Task: estimate the PBE0-D3(BJ)/SMD//B3LYP-D4 result for the H3PO4-assisted hydrolysis of the Si-H bond of Si(OSiH3)(SiH3)2-H in aqueous solution (cluster model of silicon's native oxide) (3 further explicit waters, etchant at 1 mol/L, associative path) (remark: this method missed its lab check; in ωB97M-V/SMD it lies below a neighboring minimum, so is no barrier from that side).
Answer: TS2 free energy vs. free reactants (2 H transfers, 25 °C) 78.1 kJ mol⁻¹

Q: What does ωB97M-V/SMD//B3LYP-D4 give for Si-O bond breaking by HF2⁻(aq) in SiO2 modeled as a Si(OH)3-OSi(OSiH3)3 cluster (3 further explicit waters, etchant at 1 mol/L, associative path) (remark: this method missed its lab check; in ωB97M-V/SMD it lies below a neighboring minimum, so is no barrier from that side)?
A: The Gibbs free energy change from the isolated reactants to the second transition state (hydrogen transfer) at 25 °C is 23.4 kJ mol⁻¹.

Q: What does ωB97M-V/SMD//B3LYP-D4 give for the aqueous-phase hydrolysis of the Si-O linkage by H3O⁺ in the Si(OH)2F-OSi(OH)3 cluster representing SiO2 (4 further explicit waters, etchant at 1 mol/L, associative path) (remark: this method missed its lab check; in ωB97M-V/SMD it lies below a neighboring minimum, so is no barrier from that side; probably too high, as the hydronium must stay beside the bond)?
A: The Gibbs free energy change from the isolated reactants to the second transition state (hydrogen transfer) at 25 °C is 53.4 kJ mol⁻¹.

Task: estimate the ωB97M-V/C-PCM//B3LYP-D4 result for the wet hydrolysis step breaking the Si–C bond of SiF3–CH2Cl, a low-k film cluster model with or without prior plasma exposure (3 further explicit waters, in pure water, associative path) (remark: this method missed its lab check; in ωB97M-V/SMD it lies below a neighboring minimum, so is no barrier from that side).
Answer: Gibbs free energy change from the isolated reactants to the second transition state (hydrogen transfer) at 25 °C 21.1 kJ mol⁻¹